Computed values

At the GGA-PBEsol level, Ba1 Cl2 Fe2 P2 (space group C2/m) shows an average distance from the Cl site to its 2 nearest neighbors of 2.291 Å.